First-principles data

formula & symmetry & case & theory & remark & result \\
\hline
gaseous BCl(OtBu)⁻ & - & in loosely held pieces, anion of: (tert-butoxo)chloroboron & ωB97M-V//ωB97X-D3(BJ) & - & multiplicity of the most stable spin state 1 \\
isolated O⁰–Ag⁰ atom pair & - & lowest electronic state found, relative to the separate atoms & scalar-relativistic LDA & not checked against measurements & V(r = 0.5 Å) 754.3 eV; V(r = 0.6 Å) 408.6 eV; V(r = 0.7 Å) 229.0 eV; V(r = 0.8 Å) 133.4 eV; V(r = 0.9 Å) 79.53 eV; V(r = 1 Å) 47.40 eV \\
TiNCl* dissociation into TiCl* and N* on the N/Ti-terminated TiN(100) surface & - & - & rev-vdW-DF2 & this method puts whole depositions too far uphill & energy of reaction with all species adsorbed separately 2.94 eV \\
silanol-terminated SiO2(101) in the α-cristobalite structure, αOH = 4.9 OH/nm² (single silanols only) & - & reaction O-AlMe(OiPr)* + H → O-AlMe(OCMe2)* + H2 (hydrogen abstraction by a radical; following O-H* + AlMe2(OiPr) → O-AlMe(OiPr)* + CH4; the grafted Al is bonded to one O and one OH of the surface), 1.63 nm² cell & RPBE//r²SCAN+rVV10 & not checked against measurements & Ea (relative to the adsorbed state) -0.02 eV; ETS relative to separated reactants 0.08 eV; activation energy of the reverse reaction starting from the adsorbed products 0.63 eV; overall energy barrier including desorption (largest rise from any state to a later one) 0.10 eV \\
AlAu & #11 & Al on the Au site (Al_Au), the 2e Au site whose nearest neighbor is Al at 2.61 Å, cell with β = 92° & RPBE + defect scattering theory & not checked against measurements & isotropic average of the dilute-limit defect resistivity per at.% 6.71 μΩ cm per at.% \\
Ru & P63/mmc & cleavage through a sheet of interstitial N in the (0001) plane, 3.95 N per nm² or 1 per 4 primitive cells of the plane, neutral cell, cut between atomic planes 2.13 Å apart & r2SCAN & - & cleavage stress σ at an opening of 0.25 Å (unrelaxed) 30.5 GPa; cleavage stress σ at an opening of 0.45 Å (unrelaxed) 36.6 GPa; cleavage stress σ at an opening of 0.49 Å (unrelaxed) 36.7 GPa; cleavage stress σ at an opening of 0.65 Å (unrelaxed) 35.1 GPa; cleavage stress σ at an opening of 0.9 Å (unrelaxed) 29.0 GPa; cleavage stress σ at an opening of 1.4 Å (unrelaxed) 15.2 GPa \\
CHNC* → CH* + CN* on Si-terminated IrSi(011) (lattice parameters b < a < c) & - & - & rev-vdW-DF2 & - & length of the breaking N-C bond in the transition state 2.17 Å; imaginary frequency of the transition state (magnitude, rigid slab) 314 1/cm; total net Bader charge of the adsorbed species in the TS geometry -1.11 e; ZPE correction to the forward barrier -0.08 eV \\
MoO2Cl2 on non-crystalline HfO2 with 6.7 F per nm² & - & coverage 0.84 per nm², intact & RPA@PBEsol//r²SCAN+rVV10 & not checked against measurements; one small patch, and a learned potential made the glass; the surface is metastable, as it has a lower form; at best metastable, as a reacted form is lower in r2SCAN+rVV10 & binding energy to the surface (negative if bound) -1.15 eV \\
amorphous Si3N4 with 4.3 NH2 and 4.3 NH per 100 Å² of surface & - & reaction C4H7O2* + H2 → nPrCOOH + H* at a full inhibitor layer of butanoic acid (bound by nPrCOOH + NH2* → C4H7O2* + NH3; 4.3 per nm²), 1.16 nm² cell, gas at 10 Pa & transition-state theory on HSE06-D3(BJ)//r²SCAN+rVV10 & r2SCAN+rVV10 missed its lab check on layers' densities and losses; its edge-sharing tetrahedra may be unusually reactive; one patch of a glass that a learned potential made; the loss may only thin the layer; the slab has a lower form & log10(r_net / s⁻¹) per site at 150 °C, competing reactions neglected -19.1; log10(r_net / s⁻¹) per site at 250 °C, competing reactions neglected -15.0; log10(r_net / s⁻¹) per site at 350 °C, competing reactions neglected -12.3; log10(r_net / s⁻¹) per site at 450 °C, competing reactions neglected -10.3 \\
amorphous InGaZnO4 & - & reaction In-O + H2O → In-OH + H-O of one molecule with one In-O bond, at one 2.12 Å bond picked for a low transition state, with the attacked In bonded to 6 O, and the leaving O to 1 Zn and 2 In at angles of 116° and 138° to the bond, at the transition state & r²SCAN+rVV10 & a learned potential made the glass; other bonds change too; the attacked bond doesn't fully break & Bader charge on In at the site of attack 1.96 e; Bader charge on the leaving O atom -1.28 e; net Bader charge on the reacting molecule's O -1.32 e; Bader charge q(H) of the transferred atom 0.63 e \\
substrate-free Hf0.5Zr0.5O2 film 8 cation layers thick, cut parallel to the (101) plane of the monoclinic P21/c crystal & - & Hf and Zr in alternate planes, bare & one-shot HSE06 on r²SCAN+rVV10 orbitals and geometries & this method missed its lab check; the k-mesh can miss a band edge & ionisation potential from the bulk valence band maximum averaged over the two faces 6.96 eV \\
oxygen vacancy near the a-Al2O3/a-InGa3Zn2O8 interface & - & 2.3 Å into the amorphous InGa3Zn2O8 from interface 2, total charge +2, reaction: H in the O vacancy + H on a nearby anion → the vacancy + H2 & HISS + transition-state theory with a kT/h prefactor & one path at one site in one model; the H2 is bound to the site; may include a change elsewhere in the stack; more than one step, with one saddle converged; the reactants have a lower arrangement; not checked against measurements & log10(k_forward [s⁻¹]), ZPE included, at 125 °C -5.4; log10(k_forward [s⁻¹]), ZPE included, at 400 °C 2.3 \\
gaseous Ir(PF3)⁺ & - & triplet, cation of: (trifluorophosphine)iridium & ωB97X-D3(BJ) & - & ZPE 0.306 eV; lowest harmonic vibrational frequency 188 1/cm; max. harmonic vib. freq. 1021 1/cm \\
reaction Ta((CH3)3CN)(N(CH3)2)* → Ta(N(CH3)2)* + (CH3)3CN* on Si-terminated TaSi2(10-12) & - & - & rev-vdW-DF2 & - & length of the breaking Ta-N bond in the transition state 3.22 Å; imaginary frequency of the transition state (magnitude, rigid slab) 37 1/cm; total net Bader charge of the adsorbed species in the TS geometry -0.61 e; ZPE correction to the forward barrier -0.03 eV \\
glassy Ga2O3 & - & Ga atom (bonded to 5 O at 1.83 to 2.16 Å), defect-free, quenched sample 4 & r2SCAN & such values missed their lab check; a learned potential made the glass & ⁷¹Ga QCC (C_Q) -20.7 MHz; quadrupolar asymmetry 0.83 \\
Si(111):F (1 F per top Si) & - & etch step (*Si)2SiF2 + HCl(g) → (*Si)SiClF2 + *SiH (HCl breaking the Si-Si back bond; once the site has reacted with 1 F2), 1.15 nm² cell & rev-vdW-DF2//r²SCAN+rVV10 & r2SCAN+rVV10 missed its lab check on barriers; an adsorbed atom starts beneath the surface & forward barrier from the adsorbed state 1.37 eV; TS energy relative to isolated reactants 1.23 eV; effective barrier (largest energy rise from an earlier to a later state along the pathway) 1.37 eV \\